HSE06-D3(BJ)//r2SCAN+rVV10 gives the reaction Fe(CH3)* + F* + Al(CH3)3(g) → Fe(CH3)2* + AlF(CH3)2(g) at a top Fe atom (originally bonded to 5 F) on FeF3(01-12) at its fivefold site (1.33 nm² cell) (remark: not checked against measurements; a state may be metastable; its electronic state is in doubt) a reaction energy of ligand uptake of 0.16 eV. r2SCAN+rVV10 gives the reaction Al* + F* + HBr(g) → AlBr* + HF(g) at a top Al atom (originally bonded to 5 F) on α-AlF₃(112̄0) surface (cell area 1.39 nm²) (remark: not checked against measurements) a reaction energy of ligand uptake of 0.27 eV. HSE06-D3(BJ)//r2SCAN+rVV10 gives the reaction Zn* + F* + HCOOH(g) → Zn(HCOO)* + HF(g) at the added Zn atom (originally bonded to 5 F) on (110) ZnF₂ with one additional ZnF₂ unit (cell area 1.65 nm²) (remark: not checked against measurements) a reaction energy of ligand uptake of -0.63 eV. rev-vdW-DF2//r2SCAN+rVV10 predicts that the reaction Zr(NMe2)* + F* + HNMe2(g) → Zr(NMe2)2* + HF(g) at a top Zr atom (originally bonded to 6 F; already out on the surface, 6.4 Å from its lattice site) on fluorinated monoclinic ZrO2(-111), with 18.0 F per nm² (in a rebuilt form of the surface, 1.33 nm² cell) (remark: not checked against measurements; includes a rearrangement of the surface; the surface has many rebuilt forms, and lower ones may exist; the surface is metastable, as it has a lower form) has a reaction energy of ligand uptake of 0.92 eV. r2SCAN+rVV10 gives the reaction Zr(acac)3* + F* + Hacac(g) → Zr(acac)4* + HF(g) at a top Zr atom (originally bonded to 6 F) on amorphous ZrF₄ model (cell area 1.39 nm²) (remark: not checked against measurements; a state may be metastable; crowded by its periodic images; one site of one small amorphous model) a reaction energy of ligand uptake of 0.96 eV. r2SCAN+rVV10 gives the reaction Zr(N2H4)* + N2H4(g) → Zr(N2H4)2* at a top Zr atom (originally bonded to 6 F) on (100) surface of β-ZrF₄ (cell area 1.54 nm²) (remark: not checked against measurements; a state may be metastable) a reaction energy of ligand uptake of -1.18 eV. RPBE//r2SCAN+rVV10 predicts that the reaction Hf* + F* + Si(CH3)3(OCH3)(g) → Hf(OCH3)* + SiF(CH3)3(g) at a top Hf atom (originally bonded to 6 F) on HfF₄(1̄11) (cell area 1.78 nm²) (remark: not checked against measurements) has a reaction energy of ligand uptake of -0.36 eV. ωB97M-V//r2SCAN+rVV10 predicts that the reaction Sc* + CO(g) → Sc(CO)* at a top Sc atom (originally bonded to 6 F) on ScF₃(100) surface at a six-coordinate site (cell area 1.62 nm²) (remark: not checked against measurements; a state may be metastable) has a reaction energy of ligand uptake of -0.38 eV. ωB97M-V//r2SCAN+rVV10 gives the reaction Ag* + Cl* + CH3OH(g) → Ag(OCH3)* + HCl(g) at a top Ag atom (originally bonded to 4 Cl) on AgCl(100) (cell area 1.81 nm²) (remark: not checked against measurements; the whole slab distorted, so it may not be the real surface) a reaction energy of ligand uptake of 1.60 eV. rev-vdW-DF2//r2SCAN+rVV10 gives the reaction Y(OCH3)2* + F* + Si(CH3)3(OCH3)(g) → Y(OCH3)3* + SiF(CH3)3(g) at a top Y atom (originally bonded to 3 O and 3 F) on fluorinated bixbyite Y₂O₃(111) with 3.1 F/nm² (cell area 1.94 nm²) (remark: not checked against measurements) a reaction energy of ligand uptake of 0.03 eV. r2SCAN+rVV10 gives the reaction Ti* + CH3COOH(g) → Ti(CH3COO)* + H* (on O) at a top Ti atom (originally bonded to 5 O) on bare anatase TiO2(101) (1.55 nm² cell) (remark: not checked against measurements) a reaction energy of ligand uptake of -1.47 eV. ωB97M-V//r2SCAN+rVV10 gives the reaction Cu* + CO(g) → Cu(CO)* at a top Cu atom (originally bonded to 3 Br) on CuBr(110) (cell area 1.78 nm²) (remark: not checked against measurements; the whole slab distorted, so it may not be the real surface) a reaction energy of ligand uptake of -0.62 eV. rev-vdW-DF2//r2SCAN+rVV10 predicts that the reaction Pd(C2H5)* + Cl* + C2H6(g) → Pd(C2H5)2* + HCl(g) at a top Pd atom (originally bonded to 4 Cl) on α-PdCl₂(110) surface (cell area 1.55 nm²) (remark: not checked against measurements; a state may be metastable) has a reaction energy of ligand uptake of 1.30 eV. rev-vdW-DF2//r2SCAN+rVV10 gives the reaction Ga* + THF(g) → Ga(THF)* at a top Ga atom (originally bonded to 5 F) on GaF₃(011̄2), fivefold site (cell area 2.01 nm²) (remark: not checked against measurements) a reaction energy of ligand uptake of -1.64 eV.